First-principles data

Formula  Symmetry  System  Theory  Remark  Formation energy [eV atom⁻¹]
GeSeS  P4/mbm  -  PBEsol  -  -0.06
CoAu2Sn4  C2/m  -  PBEsol  -  -0.18
Sr₂NiTaO₆  Fm-3m, #225  ferromagnetic order  r2SCAN  -  -2.78
Ag₂CuAu₃  P3m1, #156  -  PBEsol  -  0.01
Sc6MnZnN2  R32  -  MS-PBEl  doubtful: it includes the strain energy of another functional's geometry  -0.83
Nb₂PtSi₂  Immm, #71  -  PBEsol  -  -0.79
Sc₅Ag₄Cd  P4/mmm, #123  -  OFR2  -  -0.28
InBiSSe₂  P3m1, #156  -  r2SCAN+rVV10  -  -0.58
NbMoWReSe₈  Pmm2, #25  -  PET-OMat-S (machine-learned potential)  doubtful: it includes the strain energy of another functional's geometry  -0.55
BaAlGeF  P4/nmm  -  PET-MAD-S 1.6 (machine-learned potential)  -  -1.91
MgHfO₃  P4mm, #99  -  MS2  -  -3.01
NpMn2Ge2  I4/mmm  -  PBEsol  not the ground state  -0.09
ordered Zr₀.₅Ti₀.₅Pt₅  C2/m, #12  -  BEEF-vdW  doubtful: it includes the strain energy of another functional's geometry  -0.62
Sr₂In₆Ga  P-3m1, #164  -  PBEsol  -  -0.34
Ba₄AgAu₂Bi  R3m, #160  R3m ordering, 75% unlike pairs  HSE06  doubtful: it includes the strain energy of another functional's geometry  -0.68
TaW5Mo  Fmm2  -  HSE06  -  -0.03